DFT results

When tetragonal Cs4TlBr5 (#79) (+1% (001) biaxial strain) is calculated with GGA-PBEsol, the wavenumber of the lowest-lying optical phonon at the Brillouin zone centre (negative if imaginary) is 29.72 cm⁻¹, the average electronic part of the relative permittivity is 2.948, the directionally averaged long-wavelength refractive index is 1.717 and the refractive index difference ne − no is 0.003. We ran GGA-PBEsol on tetragonal LaMnFeGe2 (#119) (constrained to the LaMnFeSi2 lattice) and found that its wavenumber of the lowest-lying optical phonon at the Brillouin zone centre (negative if imaginary) is 119.0 cm⁻¹.